Simulation summary

| compound | space group | system | theory | remark | work function Φ [eV] |
|---|---|---|---|---|---|
| Ti4CrGe3 | I4/mcm | (101) surface, 6.6 Å film | r²SCAN | doubtful | 4.04 |